DFT results

crystal  symmetry  case  observed  functional  remark  electron effective mass m* [m_e]
BiSbS₃  -  free-standing 2D crystal  -  GGA-PBE  -  0.18
Bi₂O₂ICl  Pmn2₁  -  -  r2SCAN+D3(BJ)  -  0.55
ScGaAl₂N₄  P4̄2m  +1.5% shear strain between [001] and [100]  -  DFT-LDA  -  0.90
Cd2SnGeO6  R3  -  -  GGA-PBE  -  0.16
In₉Ga₃Se₆TeS₅  P31m  -3% biaxial strain in the (0001) plane, other dimensions held  -  PBEsol+D3(BJ)  -  0.12
NaLuS₂  R3̄m  +3.6% shear strain between [1-100] and [11-20]  -  DFT-LDA  doubtful  0.45
β-tridymite SiO2  P63/mmc  +1.6% biaxial strain in the (10-10) plane  SiO2 (amorphous): electron mass 0.5 m_e (film, tunnelling effective mass, thermally grown thin oxide, Fowler-Nordheim tunnelling)  GGA-PBE  -  0.56
Se  P3₁21  +1.5% uniaxial strain along [0001], other dimensions held  -  PBE+D3(BJ)  -  0.09
Al₂SeS  Pmn2₁  -  -  DFT-LDA  doubtful  0.91
BaAl₂HfO₆  R32  -  -  GGA-PBEsol  -  0.54
InAl₂GaPAs₃  Pm  +1.5% biaxial strain in the (001) plane  -  GGA-PBE  -  0.06
Ge₃SiO₈  R3̄  +0.8% uniaxial strain along [1-100]  -  PBE+D3(BJ)  -  0.21
ZnSiN2  R3m  -  -  PBE+D4  -  0.27
Mg₃FeSi₂O₈  Pmc2₁  +2.25% uniaxial strain along [010], other dimensions held  -  r2SCAN meta-GGA  -  2.73
HfZrGe₂O₈  Pm  -  -  GGA-PBE  -  0.71
NaLiNb₂O₆  R3  -0.8% biaxial strain in the (11-20) plane  -  GGA-PBE  -  1.30
K₅AgS₃  P6̄2m  -  -  DFT-LDA  -  0.28
FeAs2  Pnnm  -  -  GGA-PBEsol  doubtful: the gap is so narrow that the bands may be inverted  1.37
GeSi2  Cm  -0.75% uniaxial strain along [001]  -  DFT-LDA  doubtful  0.21
SnGeSe₂  Pmn2₁  -  -  rev-vdW-DF2  doubtful  0.22
Li₈PbO₆  R3̄  -  -  r2SCAN meta-GGA  -  0.71
CdZn₃S₂Te₂  Cmm2  +1.5% uniaxial strain along [001], other dimensions held  -  GGA-PBE  -  0.09
CsAsF₆  R3̄  on the lattice of RbAsF6  -  GGA-PBE  -  0.88
Sn₃ZrS₄Se₄  P3̄m1  on the lattice of Sn3GeS4Se4  -  vdW-DF  -  0.49